Computed values

Calculations on Cl solute at the Ir Σ5(310)[001] STGB (fcc) (solute coverage 1.07 atoms/nm²) with RPBE (remark: the same calculation in r2SCAN missed its lab check) yield a ΔE_seg of the lowest-energy segregation site vs. the most stable bulk Ir site (negative = favourable) of -2.13 eV.